Relaxed structures from a DFT study of As on In's site at the In core of the 30° Shockley partial in InP (F-43m)

They can include metastable forms and reference structures, such as a clean host or a free molecule. Learned potentials proposed many of the starting structures, and made any amorphous part.

The defect in the dipole's cell (AsIn287P288, charge -2), relaxed in r2SCAN:
576
Lattice="22.3452 -20.4671 0.9988 21.172 20.4671 -0.9253 0 0 16.707" pbc="T T T"
P 13.001 9.808 -0.396
In 29.913 10.615 -0.353
P 27.512 9.765 -0.258
In 15.425 10.659 -0.277
P 15.451 13.228 -0.264
P 17.892 6.392 -0.216
P 25.137 6.365 -0.183
In 20.311 7.227 -0.18
In 27.543 7.209 -0.248
P 20.282 9.784 -0.202
In 22.696 10.626 -0.2
P 22.699 13.183 -0.167
In 25.106 14.03 -0.203
In 17.882 14.054 -0.179
P 22.802 2.963 -0.086
In 17.965 3.838 -0.139
In 25.209 3.808 -0.108
P 17.958 16.614 -0.095
P 25.134 16.585 -0.121
In 20.387 17.473 -0.07
In 15.854 0.442 0.046
P 13.519 -0.485 0.143
P 27.576 -0.486 0.094
P 20.519 -0.437 0.058
In 22.923 0.409 0.053
P 18.281 -3.843 0.21
In 20.687 -2.99 0.182
In 13.545 -3.04 0.293
In 27.949 -3.012 0.266
P 30.52 -7.22 0.409
P 32.946 -3.718 0.399
In 11.176 -6.58 0.476
In 32.933 -6.293 0.505
P 11.225 -4.064 0.491
P 8.74 -7.309 0.612
In 6.353 -3.013 0.734
In 35.388 -2.919 0.843
P 6.402 -0.45 0.872
In 4.072 0.468 0.986
P 42.948 -0.434 1.074
In 40.548 0.426 1.125
P 35.59 -0.383 1.236
P 4.415 3.003 1.235
In 6.868 3.834 1.304
P 6.926 6.392 1.42
In 35.913 3.883 1.492
P 35.963 6.43 1.535
P 9.978 -0.647 1.638
In 9.364 7.214 1.623
In 31.17 7.193 1.634
P 11.892 2.924 1.722
P 33.52 3.081 1.66
P 31.142 9.757 1.696
In 11.791 10.688 1.676
P 14.241 6.391 1.772
P 28.762 6.37 1.829
P 16.646 9.802 1.822
In 26.311 10.618 1.837
In 14.3 3.831 1.856
In 28.822 3.812 1.906
P 21.521 6.375 1.917
In 16.663 7.241 1.858
In 23.933 7.218 1.905
P 23.902 9.775 1.885
In 19.069 10.639 1.882
P 19.087 13.199 1.911
P 26.306 13.174 1.87
In 21.504 14.046 1.929
P 19.179 2.976 1.973
P 26.415 2.967 1.991
In 21.592 3.819 1.993
P 21.568 16.605 2.014
In 23.981 17.468 1.991
P 31.191 -0.453 2.063
In 12.245 0.412 2.145
In 21.943 -16.619 2.231
P 24.104 -0.452 2.17
P 16.941 -0.431 2.196
In 19.339 0.426 2.155
In 26.486 0.415 2.182
P 19.535 -17.483 2.271
P 22.007 -14.061 2.322
In 24.425 -13.211 2.335
In 21.981 -6.399 2.346
P 21.906 -3.845 2.278
In 17.093 -2.985 2.304
In 24.318 -3 2.296
In 33.465 0.623 2.326
In 17.195 -13.199 2.378
P 24.441 -10.653 2.371
P 17.194 -10.647 2.414
In 19.602 -9.799 2.369
In 26.864 -9.808 2.422
P 26.845 -7.251 2.397
P 19.57 -7.245 2.358
In 14.746 -6.419 2.439
P 14.703 -3.862 2.406
P 29.21 -3.841 2.385
In 31.629 -2.941 2.435
In 12.37 -9.848 2.542
In 29.267 -6.394 2.478
In 9.965 -3.111 2.476
P 31.725 -10.676 2.571
P 12.354 -7.296 2.596
P 34.154 -7.203 2.615
In 7.537 -6.452 2.707
In 36.588 -6.386 2.826
P 7.563 -3.9 2.771
In 7.836 0.425 2.804
P 36.65 -3.825 2.906
In 39.099 -3.003 3.002
P 2.977 -0.439 3.088
In 0.587 0.436 3.133
P 39.362 -0.451 3.203
In 36.968 0.381 3.301
P 8.14 2.928 3.374
P 37.101 2.962 3.535
In 34.77 7.261 3.642
P 10.585 6.316 3.733
In 10.596 3.729 3.753
In 32.368 3.964 3.775
P 32.347 6.491 3.767
In 12.999 7.224 3.844
P 13.002 9.8 3.784
In 29.937 10.616 3.798
In 27.56 7.226 3.92
P 27.527 9.781 3.914
In 15.427 10.647 3.906
P 15.452 13.212 3.926
P 15.523 2.975 3.983
P 30.026 2.96 3.99
In 17.947 3.824 4.043
P 17.882 6.384 3.961
P 25.151 6.378 3.993
In 20.302 7.226 3.997
P 20.282 9.785 3.972
In 22.698 10.632 3.976
P 22.714 13.192 4.006
In 17.878 14.047 4.004
In 25.125 14.046 3.972
P 22.81 2.972 4.094
In 25.213 3.823 4.07
P 17.946 16.606 4.094
P 25.194 16.608 4.05
In 20.369 17.466 4.111
P 20.557 -0.438 4.243
In 15.652 0.427 4.245
In 30.114 0.383 4.208
P 23.138 -17.474 4.314
In 25.56 -16.611 4.328
P 27.719 -0.449 4.266
In 22.945 0.42 4.253
In 18.32 -16.625 4.364
P 25.633 -14.054 4.427
In 20.799 -13.207 4.415
P 23.201 -7.243 4.441
In 18.37 -6.397 4.45
P 18.307 -3.844 4.388
P 25.551 -3.846 4.4
In 20.707 -2.99 4.363
In 27.971 -2.994 4.45
P 13.216 -0.441 4.368
P 18.39 -14.064 4.452
In 28.06 -13.206 4.501
P 20.81 -10.648 4.454
P 28.091 -10.643 4.522
In 15.997 -9.805 4.515
In 23.226 -9.8 4.455
P 15.97 -7.255 4.513
In 25.621 -6.401 4.474
In 13.474 -2.991 4.471
P 13.599 -10.665 4.606
In 30.519 -9.787 4.64
P 30.528 -7.214 4.584
P 32.98 -3.719 4.574
In 11.113 -6.374 4.656
In 32.947 -6.302 4.679
P 11.059 -3.783 4.684
P 8.738 -7.292 4.778
In 6.44 -3.008 4.901
In 35.452 -2.967 5.013
P 6.749 -0.449 4.994
In 4.309 0.426 5.119
In 33.59 0.628 5.129
P 42.893 -0.441 5.267
In 40.506 0.433 5.329
P 35.856 -0.465 5.448
P 4.455 2.983 5.397
In 6.894 3.82 5.457
In 35.956 3.899 5.638
P 6.938 6.384 5.584
P 35.982 6.445 5.716
P 33.575 3.093 5.828
In 9.369 7.217 5.791
P 11.843 2.887 5.929
In 31.141 7.283 5.877
P 31.131 9.825 5.895
In 11.792 10.689 5.853
In 14.269 3.802 6.047
P 14.227 6.371 5.957
P 28.758 6.384 6.008
In 16.652 7.228 6.037
P 16.644 9.791 6.005
In 26.313 10.614 6.012
P 19.185 2.982 6.146
In 28.815 3.825 6.059
P 21.524 6.381 6.092
In 23.937 7.222 6.079
P 23.902 9.777 6.061
In 19.068 10.631 6.058
P 19.093 13.19 6.085
P 26.301 13.168 6.051
In 21.509 14.043 6.1
In 23.991 17.475 6.147
P 26.419 2.969 6.164
In 21.596 3.826 6.169
P 21.579 16.602 6.178
P 16.954 -0.434 6.296
P 24.16 -0.438 6.349
P 31.49 -0.363 6.278
In 19.344 0.431 6.299
P 19.524 -17.476 6.438
In 21.933 -16.61 6.405
In 26.559 0.416 6.351
P 22.007 -14.053 6.496
In 24.422 -13.194 6.512
P 24.448 -10.637 6.546
In 19.613 -9.789 6.55
P 19.58 -7.234 6.542
In 21.992 -6.389 6.527
P 14.704 -3.86 6.534
P 21.921 -3.834 6.464
In 17.093 -2.986 6.462
In 24.334 -2.99 6.477
In 17.212 -13.186 6.554
P 17.205 -10.635 6.598
In 26.872 -9.789 6.601
P 26.865 -7.228 6.572
In 14.754 -6.413 6.599
P 29.257 -3.804 6.558
In 31.682 -2.895 6.606
In 12.091 0.396 6.562
P 31.727 -10.673 6.746
In 12.374 -9.829 6.685
P 12.357 -7.282 6.688
In 29.29 -6.367 6.653
P 34.155 -7.201 6.798
In 7.535 -6.473 6.89
In 9.927 -3.104 6.91
In 36.593 -6.396 7.017
P 7.532 -3.924 6.99
P 36.655 -3.837 7.114
In 39.094 -2.989 7.19
P 3.028 -0.431 7.172
In 0.641 0.44 7.242
In 7.687 0.446 7.229
P 39.343 -0.436 7.426
In 36.96 0.472 7.543
P 8.094 2.966 7.576
P 9.931 -0.637 7.747
P 37.122 3.023 7.715
In 34.764 7.288 7.811
In 10.565 3.75 7.944
In 32.365 3.9 7.909
P 10.575 6.333 7.913
P 32.36 6.451 7.94
In 12.994 7.233 8.022
P 13 9.81 7.965
In 29.913 10.624 8.002
P 17.89 6.397 8.138
In 27.55 7.213 8.106
P 27.515 9.768 8.096
In 15.429 10.648 8.088
P 15.459 13.213 8.114
In 25.108 14.031 8.149
P 15.552 2.98 8.157
P 30.008 3.001 8.162
In 17.962 3.843 8.216
In 25.218 3.819 8.248
P 25.142 6.374 8.171
In 20.309 7.232 8.173
P 20.282 9.788 8.151
In 22.697 10.629 8.153
P 22.7 13.186 8.187
In 17.889 14.044 8.177
P 25.134 16.587 8.232
P 22.81 2.971 8.268
P 17.973 16.602 8.259
In 20.399 17.467 8.285
P 20.534 -0.427 8.415
P 27.836 -0.421 8.42
In 15.845 0.446 8.402
In 22.941 0.417 8.416
In 30.245 0.46 8.352
P 23.157 -17.471 8.471
In 18.353 -16.607 8.546
In 25.578 -16.609 8.483
In 20.697 -2.979 8.537
P 13.512 -0.482 8.497
P 25.641 -14.051 8.591
P 18.406 -14.05 8.63
In 20.814 -13.196 8.595
P 20.825 -10.639 8.632
In 23.239 -9.788 8.635
P 23.219 -7.231 8.618
In 18.361 -6.385 8.627
P 18.291 -3.829 8.564
P 25.582 -3.826 8.575
In 13.543 -3.035 8.647
In 28.005 -2.971 8.625
In 28.07 -13.212 8.667
P 28.096 -10.645 8.696
In 15.987 -9.792 8.69
P 15.954 -7.237 8.693
In 25.639 -6.383 8.651
P 13.577 -10.627 8.782
In 30.52 -9.783 8.816
P 30.529 -7.208 8.763
In 11.177 -6.574 8.83
P 11.223 -4.059 8.845
P 32.973 -3.714 8.762
In 32.947 -6.297 8.861
P 8.741 -7.301 8.966
In 6.354 -3.015 9.085
In 35.428 -2.935 9.189
P 6.4 -0.45 9.225
In 4.071 0.469 9.338
P 43.02 -0.444 9.422
In 40.642 0.431 9.458
P 35.697 -0.395 9.587
P 4.414 3.005 9.587
In 6.868 3.837 9.657
In 35.965 3.925 9.819
P 6.928 6.397 9.773
P 35.986 6.464 9.88
P 9.972 -0.645 9.998
P 33.559 3.166 10.001
In 9.365 7.221 9.977
In 31.153 7.261 10.047
In 11.791 10.704 10.036
P 11.89 2.925 10.077
P 14.24 6.393 10.128
P 31.136 9.809 10.076
In 14.298 3.832 10.21
P 28.764 6.381 10.191
In 16.664 7.239 10.217
P 16.649 9.799 10.187
P 23.903 9.779 10.239
In 19.071 10.638 10.239
In 26.312 10.621 10.191
P 26.306 13.177 10.224
P 19.179 2.98 10.324
P 26.43 2.97 10.339
In 21.591 3.825 10.342
In 28.83 3.822 10.277
P 21.521 6.38 10.269
In 23.933 7.223 10.258
P 19.09 13.197 10.271
In 21.507 14.045 10.285
In 23.983 17.468 10.347
P 21.57 16.604 10.374
P 16.938 -0.426 10.548
P 24.189 -0.433 10.497
P 31.371 -0.377 10.513
In 12.239 0.413 10.501
In 19.336 0.43 10.504
In 26.599 0.416 10.491
P 19.57 -17.477 10.602
In 21.97 -16.609 10.574
P 21.927 -3.83 10.628
In 24.342 -2.985 10.645
In 33.656 0.73 10.635
P 22.022 -14.051 10.673
In 17.22 -13.178 10.726
In 24.437 -13.199 10.687
P 24.454 -10.639 10.724
In 19.617 -9.784 10.721
P 19.585 -7.23 10.709
In 21.997 -6.384 10.698
P 29.25 -3.802 10.746
In 17.095 -2.979 10.657
P 17.209 -10.628 10.765
In 26.876 -9.789 10.776
P 26.866 -7.228 10.751
In 14.75 -6.409 10.795
In 29.288 -6.362 10.834
P 14.704 -3.854 10.76
In 9.963 -3.109 10.832
In 31.676 -2.906 10.805
P 31.728 -10.666 10.926
In 12.375 -9.828 10.907
P 12.356 -7.279 10.954
P 34.153 -7.18 10.985
In 7.537 -6.45 11.064
P 7.561 -3.899 11.126
In 36.59 -6.368 11.191
In 7.83 0.426 11.16
P 36.653 -3.801 11.284
In 39.117 -3.013 11.354
P 2.988 -0.439 11.448
P 39.492 -0.474 11.534
In 0.603 0.44 11.501
In 37.149 0.423 11.559
P 8.136 2.929 11.729
P 37.176 2.985 11.836
In 34.78 7.258 11.993
In 10.593 3.731 12.107
In 32.373 3.951 12.115
P 10.585 6.319 12.086
P 32.36 6.478 12.141
P 13.002 9.806 12.139
In 12.998 7.228 12.198
In 29.929 10.631 12.179
P 15.522 2.975 12.336
P 17.883 6.381 12.316
P 25.147 6.376 12.343
In 27.553 7.229 12.279
P 20.284 9.784 12.328
P 27.523 9.784 12.271
In 22.699 10.632 12.331
In 15.425 10.656 12.264
P 15.45 13.223 12.287
In 25.126 14.047 12.327
P 22.809 2.97 12.436
P 30.035 2.963 12.358
In 17.947 3.822 12.397
In 25.212 3.82 12.415
In 20.303 7.225 12.352
P 22.715 13.192 12.363
In 17.88 14.049 12.363
P 25.194 16.608 12.408
P 17.945 16.607 12.459
In 20.368 17.467 12.47
P 20.569 -0.438 12.576
P 27.774 -0.43 12.611
In 15.651 0.427 12.598
In 22.961 0.418 12.563
P 23.142 -17.469 12.671
In 18.384 -16.602 12.699
In 25.564 -16.608 12.683
P 18.31 -3.843 12.737
In 20.711 -2.989 12.71
P 13.215 -0.44 12.724
In 30.195 0.388 12.687
P 18.411 -14.047 12.801
P 25.638 -14.05 12.781
In 20.818 -13.194 12.768
P 20.819 -10.638 12.808
In 23.234 -9.791 12.809
P 23.209 -7.234 12.794
In 18.373 -6.396 12.801
In 25.629 -6.391 12.829
P 25.564 -3.835 12.751
In 13.473 -2.99 12.827
In 27.984 -2.975 12.814
In 28.063 -13.199 12.853
P 28.096 -10.635 12.875
In 16.001 -9.805 12.867
P 15.972 -7.255 12.866
P 30.533 -7.196 12.942
P 13.602 -10.668 12.961
In 30.523 -9.772 12.993
In 11.112 -6.372 13.017
In 32.944 -6.256 13.048
P 11.059 -3.782 13.04
P 32.949 -3.661 12.977
P 8.735 -7.28 13.143
In 6.439 -3.007 13.257
In 35.408 -2.873 13.348
P 6.745 -0.447 13.353
As 33.782 0.617 13.363
In 4.306 0.428 13.484
P 42.899 -0.44 13.633
P 35.903 -0.304 13.653
In 40.516 0.441 13.703
P 4.452 2.984 13.756
In 6.891 3.821 13.813
In 36.028 3.861 13.949
P 6.938 6.385 13.937
P 33.684 2.894 14.039
P 35.979 6.407 14.06
In 9.369 7.22 14.144
In 11.792 10.7 14.204
P 11.843 2.887 14.283
P 14.228 6.37 14.308
In 31.147 7.248 14.254
P 31.133 9.796 14.257
In 14.27 3.801 14.4
In 28.803 3.824 14.423
P 21.523 6.375 14.444
P 28.75 6.383 14.362
In 16.653 7.227 14.391
In 23.935 7.216 14.432
P 16.645 9.791 14.357
P 23.9 9.773 14.415
In 19.069 10.631 14.413
In 26.309 10.613 14.369
P 19.094 13.191 14.443
P 26.299 13.167 14.407
P 19.185 2.976 14.497
P 26.405 2.964 14.509
In 21.597 3.819 14.517
In 21.509 14.044 14.456
P 21.577 16.604 14.537
In 23.989 17.476 14.504
P 16.959 -0.439 14.644
In 19.352 0.425 14.639
P 24.119 -0.451 14.677
In 26.509 0.407 14.655
P 19.527 -17.469 14.8
In 21.939 -16.611 14.766
P 21.91 -3.844 14.813
In 17.093 -2.991 14.813
In 24.322 -3 14.823
P 31.435 -0.265 14.818
P 22.008 -14.054 14.853
In 17.208 -13.203 14.904
In 24.423 -13.198 14.866
P 24.445 -10.642 14.9
In 19.606 -9.798 14.902
P 19.572 -7.244 14.894
P 26.856 -7.238 14.928
In 21.984 -6.398 14.879
P 14.703 -3.867 14.887
P 29.238 -3.812 14.921
In 12.098 0.398 14.919
P 17.198 -10.65 14.95
In 12.372 -9.844 15.044
In 26.868 -9.796 14.955
P 12.357 -7.295 15.044
In 14.752 -6.421 14.953
In 29.277 -6.367 15.012
In 31.617 -2.774 15.001
P 31.729 -10.669 15.098
P 34.151 -7.188 15.15
In 7.53 -6.467 15.252
P 7.531 -3.919 15.347
In 9.928 -3.106 15.266
In 36.577 -6.347 15.356
P 36.62 -3.773 15.446
In 39.076 -2.978 15.544
P 3.015 -0.429 15.536
In 0.623 0.438 15.619
In 7.688 0.447 15.584
P 39.27 -0.42 15.764
In 36.876 0.493 15.916
P 8.094 2.967 15.929
P 9.934 -0.637 16.097
P 37.107 3.032 16.086
In 32.369 3.641 16.205
P 32.37 6.264 16.248
In 34.736 7.22 16.161
In 10.566 3.751 16.298
P 10.576 6.333 16.264
In 12.995 7.231 16.372
P 29.95 2.925 16.509
P 15.555 2.977 16.509
In 29.938 0.346 16.683
P 23.147 -17.473 16.839
In 25.57 -16.613 16.843
In 18.346 -16.612 16.91
P 25.637 -14.056 16.947
In 20.803 -13.206 16.949
P 25.533 -3.864 16.93
P 18.394 -14.057 16.987
In 28.066 -13.218 17.021
P 20.811 -10.651 16.986
P 28.091 -10.653 17.049
In 15.97 -9.821 17.043
In 23.226 -9.806 16.988
P 15.944 -7.262 17.045
P 23.195 -7.253 16.972
In 18.35 -6.4 16.98
In 25.613 -6.413 17.004
P 13.564 -10.682 17.132
In 30.516 -9.792 17.169
